When monoclinic yttrium nickelate perovskite is calculated with HSE06, the computed band gap is 1.74 eV.